First-principles data

1. K2AuBi in Cmcm: DFT-HSE06 calculated least direct gap 1.58 eV, calculated band gap with spin-orbit coupling 1.35 eV
2. Na4BaTe3 in R-3m: r2SCAN+rVV10 calculated least direct gap 2.87 eV
3. K3MnGa2O6(OH)4 in C2: DFT-HSE06 calculated least direct gap 2.00 eV, calculated band gap with spin-orbit coupling 2.00 eV
4. Sr2Be3Sc2SiO10 in R3m: DFT-HSE06 calculated least direct gap 5.57 eV
5. Mg3CrN4 in Pmn2_1: DFT-r2SCAN calculated least direct gap 2.17 eV
6. ZnCo2MnO4 in Pmc2_1: r2SCAN+U calculated least direct gap 0.74 eV
7. Mn2WO4 in Fd-3m: r2SCAN+U calculated least direct gap 1.81 eV
8. Ra2LaNbO6 in C2/m, no spin: DFT-HSE06 calculated least direct gap 4.56 eV, density 7.81 g/cm³